First-principles data

Q: What does r2SCAN meta-GGA give for Fe₅Co₄ in I4/mmm?
A: The reflectance (450 nm) is 50 %, the reflectance (550 nm) is 51 %, the reflectance (633 nm) is 54 % and the reflectance (650 nm) is 54 %.

Q: What does r2SCAN meta-GGA give for Nb₂Zn₃Al₃ in Pmmm?
A: The reflectance (450 nm) is 46 %, the reflectance (550 nm) is 47 %, the reflectance (633 nm) is 46 % and the reflectance (650 nm) is 45 %.

Q: What does r2SCAN meta-GGA give for MgMoSn₄ in I4/mcm?
A: The reflectance (450 nm) is 52 %, the reflectance (550 nm) is 52 %, the reflectance (633 nm) is 50 % and the reflectance (650 nm) is 49 %.

Q: What does r2SCAN meta-GGA give for Ru₅PdAl₆ in Immm?
A: The reflectance (450 nm) is 41 %, the reflectance (550 nm) is 37 %, the reflectance (633 nm) is 34 % and the reflectance (650 nm) is 36 %.

Task: estimate the r2SCAN meta-GGA result for Mg₃NiAl₃Ge₂ in P6̄2m.
Answer: reflectance (450 nm) 58 %, reflectance (550 nm) 62 %, reflectance (633 nm) 65 % and reflectance (650 nm) 65 %

Q: What does r2SCAN meta-GGA give for Sc₅SeS₄ in R3̄m?
A: The reflectance (450 nm) is 20 %, the reflectance (550 nm) is 60 %, the reflectance (633 nm) is 72 % and the reflectance (650 nm) is 75 %.

Task: estimate the r2SCAN meta-GGA result for Mg₂Zn₁₆Ga in R3m.
Answer: reflectance (450 nm) 81 %, reflectance (550 nm) 80 %, reflectance (633 nm) 79 % and reflectance (650 nm) 78 %

Task: estimate the r2SCAN meta-GGA result for NiZr₂N₂ in I4/mmm.
Answer: reflectance (450 nm) 33 %, reflectance (550 nm) 36 %, reflectance (633 nm) 36 % and reflectance (650 nm) 36 %

Task: estimate the r²SCAN+rVV10 result for Sr2SbAs2 in P4/mbm.
Answer: reflectance (450 nm) 47 %, reflectance (550 nm) 49 %, reflectance (633 nm) 44 % and reflectance (650 nm) 44 %

Task: estimate the r2SCAN meta-GGA result for Hf₃Cu₄Si₂ in P6̄2m.
Answer: reflectance (450 nm) 52 %, reflectance (550 nm) 51 %, reflectance (633 nm) 50 % and reflectance (650 nm) 50 %

Task: estimate the r2SCAN meta-GGA result for YMg₃Zn₈ in R3m.
Answer: reflectance (450 nm) 74 %, reflectance (550 nm) 71 %, reflectance (633 nm) 70 % and reflectance (650 nm) 71 %

Q: What does r2SCAN meta-GGA give for Yb₃InC in Pm3̄m?
A: The reflectance (450 nm) is 35 %, the reflectance (550 nm) is 36 %, the reflectance (633 nm) is 39 % and the reflectance (650 nm) is 38 %.

Task: estimate the r2SCAN meta-GGA result for La3Zn2Ga in Cmmm.
Answer: reflectance (450 nm) 61 %, reflectance (550 nm) 63 %, reflectance (633 nm) 60 % and reflectance (650 nm) 60 %

Q: What does r²SCAN+rVV10 give for BaScSb in I4/mmm?
A: The reflectance (450 nm) is 33 %, the reflectance (550 nm) is 36 %, the reflectance (633 nm) is 34 % and the reflectance (650 nm) is 32 %.

Task: estimate the r2SCAN meta-GGA result for La₆ScAg₅ in Cmmm.
Answer: reflectance (450 nm) 45 %, reflectance (550 nm) 54 %, reflectance (633 nm) 57 % and reflectance (650 nm) 57 %

Task: estimate the r2SCAN meta-GGA result for V-phase Sc₂AlSi₂.
Answer: reflectance (450 nm) 55 %, reflectance (550 nm) 53 %, reflectance (633 nm) 50 % and reflectance (650 nm) 50 %

Q: What does r2SCAN meta-GGA give for Ca₈Pd₃Ag₂ in Cmmm?
A: The reflectance (450 nm) is 59 %, the reflectance (550 nm) is 68 %, the reflectance (633 nm) is 70 % and the reflectance (650 nm) is 70 %.

Task: estimate the r2SCAN meta-GGA result for GaAl4 in R-3m.
Answer: reflectance (450 nm) 91 %, reflectance (550 nm) 90 %, reflectance (633 nm) 89 % and reflectance (650 nm) 89 %

Task: estimate the r2SCAN meta-GGA result for Mg₅NiAg in P4/mmm.
Answer: reflectance (450 nm) 75 %, reflectance (550 nm) 72 %, reflectance (633 nm) 72 % and reflectance (650 nm) 72 %

Q: What does r2SCAN meta-GGA give for CuGa₂ in I4/mcm?
A: The reflectance (450 nm) is 80 %, the reflectance (550 nm) is 77 %, the reflectance (633 nm) is 72 % and the reflectance (650 nm) is 73 %.

Task: estimate the r2SCAN meta-GGA result for LaMg₄Ga₂ in P4₂/mnm.
Answer: reflectance (450 nm) 61 %, reflectance (550 nm) 63 %, reflectance (633 nm) 67 % and reflectance (650 nm) 67 %

Task: estimate the r2SCAN meta-GGA result for Mn6FeIr in P4/mmm.
Answer: reflectance (450 nm) 55 %, reflectance (550 nm) 58 %, reflectance (633 nm) 59 % and reflectance (650 nm) 59 %

Task: estimate the r2SCAN meta-GGA result for Nb₃B₃C in Cmcm.
Answer: reflectance (450 nm) 57 %, reflectance (550 nm) 56 %, reflectance (633 nm) 58 % and reflectance (650 nm) 59 %

Task: estimate the r2SCAN meta-GGA result for Mg₃Ir₂PtIn₃ in P6̄2m.
Answer: reflectance (450 nm) 40 %, reflectance (550 nm) 51 %, reflectance (633 nm) 53 % and reflectance (650 nm) 55 %